tetragonal titanium trialuminide (I4/mmm), Hf at the Al position (Hf<sub>Al</sub>), most favorable crystallographically distinct site / r²SCAN / Bader charge of Hf 0.42 e / magnetic moment of Hf 0.0 μB / relaxation volume 7.8 Å³ / shortest Hf-Ti distance 2.81 Å / shortest Hf-Al distance 2.89 Å
monoclinic HfO2 (P21/c), interstitial Ru, charge 0, atom: Hf with 7 O at 2.13 to 2.26 Å and 1 Ru at 2.46 Å, 2.5 Å from the defect / r²SCAN / Bader charge of Hf (ground state) 2.50 e / change in the Bader charge of Hf (from the perfect crystal) -0.15 e
amorphous HfO2 between W(110) electrodes with 6.2 more O per nm², Hf atom (bonded to 6 O at 2.01 to 2.16 Å; 3.4 Å into the amorphous HfO2 from the electrode's outer plane) in a stack / r²SCAN (remark: one small model of the interface; the stack has a lower, rebuilt form) / Bader charge of Hf (ground state) 2.71 e / gain of electrons on the atom with a core hole (in the bands within about 1 eV of the Fermi level) 0.55
single Hf adatom on freestanding monolayer graphene with a divacancy edged by 4 alternating N and O dopants, adsorbed state, relaxed / r2SCAN+rVV10 / Bader charge of Hf 2.34 e / Hirshfeld moment of Hf 0.00 μB / net spin moment 0 μB / shortest Hf-O distance 1.96 Å / shortest Hf-N distance 2.06 Å / shortest Hf-C distance 2.28 Å
HfO<sub>2</sub> (amorphous) contacted on both sides by Ti<sub>3</sub>AlC(001), Hf atom (bonded to 8 O at 2.07 to 2.48 Å; 5.1 Å into the amorphous HfO2 from the electrode's outer plane) in a stack / r²SCAN (remark: one small model of the interface; the stack's own moments are left out) / Bader charge of Hf (ground state) 2.71 e
α-cristobalite SiO<sub>2</sub>(101) with 4.9 Q³ silanols/nm², Hf atom (in Br3Hf; bonded to 3 Br, and to 2 O of the surface) of the adsorbed product of the step O-H* + HfBr4 → O-HfBr3* + HBr, at a coverage of 0.61/nm² / r2SCAN on r2SCAN+rVV10 geometries (remark: the product may have lower forms) / Bader charge of Hf (ground state) 2.37 e / Bader charge of Hf (with the core hole, counting its charge) 2.35 e / adsorbate's gain of Bader electrons with the core hole (which overstates the charge transfer) 0.28
β-Si<sub>3</sub>N<sub>4</sub>(0001) slab terminated by 6.0 NH<sub>2</sub> and 6.0 NH per square nanometer of surface, Hf atom (in C3H12HfN3; bonded to 3 N, and to 2 N of the surface) of the adsorbed product of the step N-Hf(NH2)(NEtMe)2* + NH3 → N-Hf(NH2)2(NEtMe)* + HNEtMe (earlier: Hf(NEtMe)4 binds at N-H and loses NEtMe as HNEtMe, then NH3 replaces the grafted group's NEtMe with NH2, releasing HNEtMe), at a coverage of 0.67/nm² / r2SCAN on r2SCAN+rVV10 geometries (remark: the product may have lower forms) / Bader charge of Hf (ground state) 2.43 e / Bader charge of Hf (with the core hole, counting its charge) 2.45 e / adsorbate's gain of Bader electrons with the core hole (which overstates the charge transfer) 0.36
pristine RuAl (110) facet, Hf atom (bonded to 4 I, and to 2 Ru and 2 Al of the surface) of intact adsorbed HfI4, at a coverage of 1.00/nm² / r2SCAN on r2SCAN+rVV10 geometries (remark: partly dissociated, with a bond stretched by over 18%) / Bader charge of Hf (ground state) 1.51 e / Bader charge of Hf (with the core hole, counting its charge) 1.05 e / adsorbate's gain of Bader electrons with the core hole (which overstates the charge transfer) 1.28
cubic silicon (Fd-3m), Hf_Si at the (111) extrinsic stacking fault, q = 0 / r2SCAN (VASP) / Bader charge of Hf (on the site nearest the fault plane) 1.4 e / shortest Hf-Si distance (on the site nearest the fault plane) 2.538 Å / displacement of Hf off its site (on the site nearest the fault plane) 1.01 Å / Bader charge of Hf (far from the fault) 1.5 e / shortest Hf-Si distance (far from the fault) 2.583 Å / displacement of Hf off its site (far from the fault) 0.01 Å
monoclinic ordered Hf<sub>0.5</sub>Zr<sub>0.5</sub>O<sub>2</sub> (Pc), Si–F complex (Si<sub>Hf</sub>–F<sub>O</sub>), polar o-phase, (001) planes stacked Hf/Zr/Hf/Zr, q = +1, O site with 2 × d(Hf–O) of 2.04–2.13 Å and 1 × d(Zr–O) of 2.17 Å / r²SCAN / Bader charge of Hf (one atom 3.2 Å from the defect's centre) 2.68 e / Bader charge of O (one atom 3.3 Å from the defect's centre) -1.31 e / Bader charge of Zr (one atom 3.3 Å from the defect's centre) 2.69 e / Bader charge of O (one atom 3.4 Å from the defect's centre) -1.34 e / Bader charge of Zr (one atom 3.6 Å from the defect's centre) 2.66 e / Bader charge of O (one atom 3.9 Å from the defect's centre) -1.34 e
cubic molybdenum (Im-3m), Hf diffusion via vacancies, replacing molybdenum, with a molybdenum-site vacancy as its partner / r²SCAN / Bader charge of Hf (in the lowest state) 1.23 e / magnetic moment of Hf (in the lowest state) 0.0 μB / relaxation volume (in the lowest state) -1.7 Å³ / shortest Hf-Mo distance (in the lowest state) 2.75 Å
Ru(0001)-(2×2) with 0.25 ML of O in hcp sites, Hf atom (bonded to 4 F, and to O of the surface) of intact adsorbed HfF4, at a coverage of 0.99/nm² / r2SCAN on r2SCAN+rVV10 geometries / Bader charge of Hf (ground state) 2.67 e / Bader charge of Hf (with the core hole, counting its charge) 2.72 e / adsorbate's gain of Bader electrons with the core hole (which overstates the charge transfer) 0.70